DFT results

| Compound | Symmetry | Case | Functional | Remark | Formation energy [eV] |
|---|---|---|---|---|---|
| Sc5SbBi4 | #71 | neutral Bi_{i}, 30-atom cell, from the pure elements | PBEsol | - | 3.6 |
| SrNiSn2Ge | #107 | neutral Ni_{Ge}, 25-atom cell, from the pure elements | HSE06 | doubtful: it includes the strain energy of another functional's geometry | 0.9 |
| SrPbTeO6 | #149 | neutral O_{i}, 27-atom cell, from the pure elements | MACE-MPA-0 (machine-learned potential) | - | 1.1 |
| Au2Ag7InSn2 | #38 | neutral v_{Sn} (next to 6 Ag, 2 In and 4 Sn), 36-atom cell, from the pure elements | vdW-DF3-opt1 | doubtful: it includes the strain energy of another functional's geometry | -0.4 |
| TlCuF3 | #140 | neutral v_{Cu}, 30-atom cell, from the pure elements | optB88-vdW | doubtful: it includes the strain energy of another functional's geometry | 2.8 |
| Ga3Al3N5As | P3m1 | neutral Ga vacancy (site 2 of 3), 48-atom cell, from the pure elements | PBEsol | - | 2.1 |
| Nb6CP2 | C2/m | neutral Nb vacancy (3-fold site), 27-atom cell, from the pure elements | PBEsol | - | 3.2 |
| CrPd2Au | #123 | neutral v_{Cr}, 32-atom cell, from the pure elements | r2SCAN | - | 1.4 |
| HfTi3P2 | #107 | neutral v_{P} (next to 4 Hf and 5 Ti), 30-atom cell, from the pure elements | r2SCAN | - | 5.3 |
| Nb6MnRh | Pm-3 | neutral Mn-on-Nb antisite, 32-atom cell, from the pure elements | r2SCAN | doubtful: the cells may be in different spin or electronic states, so their differences needn't come from the stated change | -1.3 |
| RbC2N2I3 | #59 | neutral v_{N}, 32-atom cell, from the pure elements | PBEsol | - | 4.1 |
| Cd6Se5Te | #25 | neutral v_{Cd} (site 4 of 4), 24-atom cell, from the pure elements | SevenNet-0+D3(BJ) (machine-learned potential) | - | 2.5 |
| HfSeH2 | #166 | neutral v_{Hf}, 32-atom cell, from the pure elements | r2SCAN+rVV10 | - | 6.4 |
| MgRuSi4 | #69 | neutral Si_{Ru}, 24-atom cell, from the pure elements | PET-OMat-S (machine-learned potential) | - | 4.3 |
| Na2CdSnCl6 | #146 | neutral v_{Na} (site 2 of 2), 40-atom cell, from the pure elements | r2SCAN | - | 4.0 |
| Ca2Pt3AlGe4 | #115 | neutral v_{Pt} (8-fold site), 30-atom cell, from the pure elements | PBEsol | - | 2.0 |